First-principles data

Crystal, System, Theory, Remark, "E_form,min + E_mig (long-range), charge +1 [eV]"
a-In-Ga-Zn-O (In:Ga:Zn = 1:1:4) containing an H_i defect, "156-atom sample no. 3, Fermi level at the conduction band minimum, against ½H2", HISS, "a learned potential made the glass; the activation energy is too high, to judge by measurements", 0.76
a-In-Ga-Zn-O (In:Ga:Zn = 2:2:1) containing an H_i defect, "168-atom sample no. 7, Fermi level at the conduction band minimum, against ½H2", HSE06 (relaxed in HSE06), "a learned potential made the glass; the activation energy is too high, to judge by measurements", 0.36